{"compound": "diyttrium carbide (Y2C)", "system": "(001)-oriented slab, about 8 Å thick", "method": "DFT (PBEsol)", "DOS near EF (about ±0.2 eV) [states/eV per atom]": 0.778}
{"compound": "O3-type sodium titanium disulfide", "system": "(11-20) facet, 6.9 Å film", "method": "r2SCAN meta-GGA", "DOS near EF (about ±0.2 eV) [states/eV per atom]": 0.578}
{"compound": "monoclinic TiAu9", "space_group": "C2/m", "method": "HSE06 hybrid DFT", "DOS near EF (about ±0.2 eV) [states/eV per atom]": 0.337}
{"compound": "monoclinic Ag4Cu3", "space_group": "C2/m", "system": "(100) facet, 9.4 Å film", "method": "DFT (PBEsol)", "DOS near EF (about ±0.2 eV) [states/eV per atom]": 0.310}
{"compound": "rhombohedral SrCaPtAl", "space_group": "R3m", "system": "(11-20) facet, 10.8 Å film", "method": "HSE06 hybrid DFT", "DOS near EF (about ±0.2 eV) [states/eV per atom]": 0.646}
{"compound": "CaIrGa3", "space_group": "I4mm", "method": "DFT-LDA", "DOS near EF (about ±0.2 eV) [states/eV per atom]": 0.481}
{"compound": "rhombohedral Y3Sc2", "space_group": "R-3m", "method": "r2SCAN meta-GGA", "DOS near EF (about ±0.2 eV) [states/eV per atom]": 1.608}
{"compound": "hexagonal iridium (Ir)", "space_group": "P63/mmc", "method": "HISS", "DOS near EF (about ±0.2 eV) [states/eV per atom]": 0.714, "mean Fermi velocity ⟨vF⟩ [10⁵ m/s]": 7.673}